Simulation summary

Q: What does r²SCAN give for Co₁₃Ir₂ (P-1)?
A: The V/N is 11 Å^3/atom.

Task: estimate the r2SCAN+rVV10 result for TlScSe₂ (R-3m).
Answer: formation energy -1.5 eV per atom

Experiment gives TmAgTe2 (P-421m) a density of 7.78 g/cm³ (tetragonal, AgGdTe2 type, X-ray).
Task: estimate the r2SCAN0 result for TmAgTe2 (P-421m).
Answer: D_calc 7.64 g/cm3 and E_compound − E_competing phases -9 meV/atom

Q: What does r2SCAN+rVV10 give for BaGa2Te4 (I422)?
A: The V/N is 35 Å^3/atom.

Task: estimate the AFQMC on cohesion (against r2SCAN) result for LiAs (P2₁/c).
Answer: ΔE_coh (AFQMC − DFT) 0.05 eV per atom

Task: estimate the r2SCAN+DMFT at 600 K with U = 7 eV result for Ni₂Te₃O₈ (C2/c) (u: 7.0, double counting: following, bands: r2scan, kelvin: 600).
Answer: magnetic-ion character at the poorer band edge in DMFT, set to 0 if gapless or if a wide band determines the gap 10 %

Task: estimate the HSEsol result for CdAsP (Pna2₁).
Answer: theoretical energy gap 1.8 eV

Q: What does r²SCAN give for Fe₅Sb₄ (Imm2)?
A: The magnetic moment is 1.3 μB/atom.